Simulation summary

amorphous In-Zn oxide (In:Zn = 1:2), 48 Zn atoms, defect-free, quenched sample 3 by r2SCAN (remark: not checked against measurements; a learned potential made the glass) → mean initial-state 1s binding energy of the 39 Zn atoms bound to 4 O minus that of all Zn atoms 0.03 eV, mean initial-state 1s binding energy of the 8 Zn atoms bound to 5 O minus that of all Zn atoms -0.12 eV
amorphous In-Ga-Zn oxide (In:Ga:Zn = 1:2:1), 18 Zn atoms, defect-free, quenched sample 7 by r2SCAN (remark: not checked against measurements; a learned potential made the glass) → mean initial-state 1s binding energy of the 15 Zn atoms bound to 4 O minus that of all Zn atoms 0.06 eV